Simulation summary

Formula  Method  Remark  Hopping diffusion barrier E_hop along the lowest-barrier direction [eV]
isolated Ir(ads) on biaxially strained Cu(111) (ε = −3%, compressive)  DFT (PBEsol)  not checked against measurements  0.107
Mn_1 on Ru(0001)  r2SCAN+rVV10  this method missed its lab check on barriers  0.154
a single Cu adatom on two layers of pseudomorphic Nb on Ta(110)  DFT (PBEsol)  not checked against measurements; the added element's arrangement is assumed  0.283
Ti_1 on Mo(100)  RPBE  the same calculation in r2SCAN+rVV10 missed its lab check on barriers  0.800
a single Cu adatom on W(110) with Bi in a quarter of its top layer  r2SCAN+rVV10  not checked against measurements; the adatom is metastable, as it's lower once it enters or rearranges the surface; the added element's arrangement is assumed  0.862